First-principles data

Within DFT (PBE), tetragonal PFeO3 in P4mm (under 5 GPa pressure) is found to have a density of states within about 0.2 eV of the Fermi level of 0.319 states/eV per atom, a spin polarisation near the Fermi level of -19.08 % and a largest spin moment on one atom of 3.765 μB.
Within LAK, cubic PbCaFeTaO6 in F-43m (under 9 GPa pressure) is found to have a density of states within about 0.2 eV of the Fermi level of 0.534 states/eV per atom, a spin polarisation near the Fermi level of -37.65 % and a largest spin moment on one atom of 2.215 μB.
Within LAK, Zr2Ti2NbN5 in Immm (+3% biaxial strain in the (100) plane) is found to have a density of states within about 0.2 eV of the Fermi level of 0.384 states/eV per atom.
HfZrSi2 in Pmc21 (+2.4% shear strain between [001] and [010]) was studied in DFT (PBE), where its density of states within about 0.2 eV of the Fermi level equals 0.255 states/eV per atom, its energy relative to the unstrained cell equals 3.023 meV/atom and its shear stress equals 2.301 GPa.
tetragonal LaMnPS in P4/nmm (under 4 GPa pressure) was studied in DFT (LDA), where its density of states within about 0.2 eV of the Fermi level equals 0.645 states/eV per atom, its spin polarisation near the Fermi level equals -5.30 % and its largest spin moment on one atom equals 1.391 μB.
IrNi3Ge2Si2 in Pm (+4.5% biaxial strain in the (100) plane) was studied in DFT (r2SCAN), where its density of states within about 0.2 eV of the Fermi level equals 0.358 states/eV per atom.
trigonal BaCd2Sb2 in P-3m1 was studied in SCAN (remark: doubtful), where its density of states within about 0.2 eV of the Fermi level equals 0.040 states/eV per atom.
Within DFT (PBE), monoclinic Sn4Ge3 in C2/m is found to have a density of states within about 0.2 eV of the Fermi level of 0.468 states/eV per atom.
Within DFT (PBEsol), hexagonal CsCoCl3 in P63/mmc (under 1 GPa pressure) (remark: doubtful: the average over energy may be far from the value at the Fermi level itself, and can even change the other way) is found to have a density of states within about 0.2 eV of the Fermi level of 0.850 states/eV per atom.
Within DFT (LDA), Li2Zn2AlSb in R3m is found to have a density of states within about 0.2 eV of the Fermi level of 0.263 states/eV per atom.
MgPt in P213 was studied in DFT (PBE), where its density of states within about 0.2 eV of the Fermi level equals 0.400 states/eV per atom.
Within DFT (PBEsol), ZrTaPtZn in P4mm is found to have a density of states within about 0.2 eV of the Fermi level of 0.917 states/eV per atom and a mean Fermi velocity of 3.800 10⁵ m/s.
Within DFT (PBE), tetragonal RuNiAl2 in P4/mmm (+4.5% shear deformation between [100] and [001]) is found to have a density of states within about 0.2 eV of the Fermi level of 0.349 states/eV per atom, a mean Fermi velocity of 5.295 10⁵ m/s, an energy relative to the unstrained cell of 8.527 meV/atom and a shear stress of 4.724 GPa.
Within DFT (PBEsol), monoclinic Sr2RuNbO6 in C2/m ((001) plane strained biaxially by -1.6%) is found to have a density of states within about 0.2 eV of the Fermi level of 0.334 states/eV per atom, a spin polarisation near the Fermi level of -72.23 %, a largest spin moment on one atom of 0.744 μB, an energy relative to the unstrained cell of 5.308 meV/atom and a mean in-plane stress, positive in tension of -4.158 GPa.
CsCl-type RuSi in Pm-3m (-3% strain applied along the [110] axis) was studied in DFT (PBEsol), where its density of states within about 0.2 eV of the Fermi level equals 0.110 states/eV per atom, its energy relative to the unstrained cell equals 8.898 meV/atom and its uniaxial stress, positive in tension equals -8.467 GPa.
A sheet of V2SiO2 was studied in DFT (PBEsol), where its density of states within about 0.2 eV of the Fermi level equals 0.900 states/eV per atom, its spin polarisation near the Fermi level equals 40.81 % and its largest spin moment on one atom equals 0.415 μB.
Within SCAN, W2CTa in R-3m is found to have a density of states within about 0.2 eV of the Fermi level of 0.570 states/eV per atom and a mean Fermi velocity of 4.098 10⁵ m/s.
cubic Ti3Sb in Pm-3n was studied in DFT (PBEsol), where its density of states within about 0.2 eV of the Fermi level equals 1.702 states/eV per atom.
Within rSCAN, a sheet of Ta3SnSe8 is found to have a density of states within about 0.2 eV of the Fermi level of 0.428 states/eV per atom.
Within DFT (r2SCAN), hexagonal MnNi2Sb in P63/mmc is found to have a density of states within about 0.2 eV of the Fermi level of 0.379 states/eV per atom, a spin polarisation near the Fermi level of 16.60 % and a largest spin moment on one atom of 3.951 μB.
tetragonal FeTe in P4/nmm was studied in rev-vdW-DF2, where its density of states within about 0.2 eV of the Fermi level equals 0.716 states/eV per atom, its mean Fermi velocity equals 2.910 10⁵ m/s, its spin polarisation near the Fermi level equals 15.09 % and its largest spin moment on one atom equals 1.957 μB. When it is measured, the ordered moment is 2 μB (for Fe).
trigonal NbWMo in P3m1 was studied in SCAN (remark: doubtful: the average over energy may be far from the value at the Fermi level itself, and can even change the other way), where its density of states within about 0.2 eV of the Fermi level equals 0.465 states/eV per atom.
Within DFT (PBE), bcc Fe in Im-3m is found to have a density of states within about 0.2 eV of the Fermi level of 0.969 states/eV per atom, a mean Fermi velocity of 3.975 10⁵ m/s, a spin polarisation near the Fermi level of 46.42 %, a shear modulus (Hill average) of 85.07 GPa, a Young's modulus (Hill average) of 222.1 GPa and an elastic constant C11 of 279.4 GPa. As measured, Fe (Im-3m) has a shear modulus of 82 GPa (polycrystal, electrolytic), a Young's modulus of 207 GPa (ingot iron) and a C11 of 241 GPa (α, 298 K).
orthorhombic NbOTe in Cmmm (in the NbOSe lattice) was studied in DFT (PBE), where its density of states within about 0.2 eV of the Fermi level equals 0.524 states/eV per atom.
Within r²SCAN+D3(BJ), tetragonal Li2Mg3As2Se in P4/mmm is found to have a density of states within about 0.2 eV of the Fermi level of 0.180 states/eV per atom.
orthorhombic TiTa in Pmm2 was studied in BLYP, where its density of states within about 0.2 eV of the Fermi level equals 1.406 states/eV per atom.
Within DFT (LDA), trigonal CaCdZnSb2 in P3m1 ((0001) plane strained biaxially by +2%, remaining dimensions unchanged) is found to have a density of states within about 0.2 eV of the Fermi level of 0.056 states/eV per atom.
RuCoNiSi6 in P3m1 (+1.5% shear strain between [11-20] and [0001]) was studied in DFT (PBEsol), where its density of states within about 0.2 eV of the Fermi level equals 0.351 states/eV per atom, its energy relative to the unstrained cell equals 0.481 meV/atom and its shear stress equals 0.792 GPa.
tetragonal CuSn2ZnO4 in P4mm (under 2 GPa pressure) was studied in DFT (r2SCAN), where its density of states within about 0.2 eV of the Fermi level equals 0.202 states/eV per atom.
Within DFT (LDA), hexagonal Hg2Bi in P6/mmm (remark: doubtful) is found to have a density of states within about 0.2 eV of the Fermi level of 0.488 states/eV per atom.
Within DFT (PBEsol), full-Heusler VFe2Si is found to have a density of states within about 0.2 eV of the Fermi level of 0.923 states/eV per atom, a mean Fermi velocity of 1.647 10⁵ m/s, a spin polarisation near the Fermi level of 79.72 %, an elastic constant C12 of 254.1 GPa, an elastic constant C44 of 131.9 GPa and a largest spin moment on one atom of 0.443 μB.
Within DFT (r2SCAN), orthorhombic HfTi2TaSi4 in Pmmm (under 12 GPa pressure) is found to have a density of states within about 0.2 eV of the Fermi level of 0.490 states/eV per atom.